r2SCAN run on amorphous In-Ga-Zn oxide (In:Ga:Zn = 2:1:1), In atom (bonded to 6 O at 2.08 to 2.42 Å), defect-free, quenched sample 2 (remark: such values missed their lab check, which had only other elements; a learned potential made the glass) finished: C_Q (e²qQ/h) of ¹¹⁵In = 285 MHz, asymmetry η_Q of the quadrupole coupling tensor = 0.61
ωB97M(2) with measured sublimation enthalpies and rev-vdW-DF2's formation energy of the solid run on the reaction Mo(N(CH3)2)4(g) + 2 SiH3N(CH3)2(g) → MoSi2(s) + 6 HN(CH3)2(g) (remark: the same calculation in ωB97M-V missed its lab check) finished: ΔH_298K for the reaction = -3.08 eV
RPBE on rescaled r2SCAN geometries run on cubic RuAl (ruthenium aluminide) [Pm-3m, #221], free-standing (110) slab, 0.21 nm thick,, 1 monolayer (remark: this method missed its lab check on elements' work functions) finished: WF = 4.57 eV
RPBE//rev-vdW-DF2 run on the reaction CH3CH2OH* + Cl* → CH3CH2O* + HCl* on Mo(110) finished: ΔE‡ from the separately adsorbed reactants = 1.43 eV
ωB97M-V//ωB97X-D3(BJ) run on gas-phase dissociative electron attachment e⁻ + RhCp(CO)2 → RhCp(CO)⁻ + CO (remark: not checked against measurements) finished: thermodynamic threshold energy at 0 K = 0.68 eV
transition-state theory with Eckart tunneling on PW6B95-D3(BJ)//ωB97X-D3(BJ) run on gas-phase addition of Si2H6 to MoO2I2 to form MoO(SiH3O)(SiH3)I2 (remark: not checked against measurements; may be far slower at low pressure) finished: base-10 logarithm of the limiting high-pressure rate constant k_∞ in cm³ molecule⁻¹ s⁻¹ at 100 °C = -31.1, base-10 logarithm of the limiting high-pressure rate constant k_∞ in cm³ molecule⁻¹ s⁻¹ at 200 °C = -27.7, base-10 logarithm of the limiting high-pressure rate constant k_∞ in cm³ molecule⁻¹ s⁻¹ at 300 °C = -25.5, base-10 logarithm of the limiting high-pressure rate constant k_∞ in cm³ molecule⁻¹ s⁻¹ at 400 °C = -23.9
LAK ΔSCF on r2SCAN geometries run on amorphous mixed oxide of indium, gallium and zinc in the atomic proportions 10:1:1, Ga atom (with a share of the trapped electrons; neighbours O at 1.85 and 1.86 Å; nearest metal In at 2.90 Å; 2.86 Å from the defect) at an O vacancy holding one H (charge -1; as H on metal; the missing O was bonded to 3 In; nearest metals In at 2.1 Å, In at 2.2 Å, In at 2.4 Å, Ga at 2.9 Å and In at 3.5 Å) (remark: not checked against measurements; a learned potential made the glass; it may ionize in a larger cell; metals trap two of the electrons, and in HSE06 such forms are almost never as stable as charge +1; includes a lasting rearrangement of the glass; without the cell's charged background, about 0.2 eV higher per unit of positive charge) finished: Ga 2p XPS binding energy shift vs. the mean over Ga atoms in the defect-free film = -0.44 eV
HSE06 run on ZrO2 (polar orthorhombic, No. 29) doped with La on 3.12% of cation sites and Cl on 1.56% of anion sites, no applied stress, one SQS realization with cell contents Zr31LaO63Cl (remark: not checked against measurements) finished: Hill bulk modulus, B_H = 192 GPa, G_VRH = 101 GPa